DFT results

monoclinic K3MnF6 in P2_1/c | r²SCAN+U | formation energy -2.99 eV/atom
Sr2Au in Pnnm | r2SCAN | formation energy -0.59 eV/atom
trigonal NiIrGa in P3m1 | r2SCAN | formation energy -0.29 eV/atom
tetragonal La2RuIrP2O2 in P-4m2 | r2SCAN | formation energy -2.26 eV/atom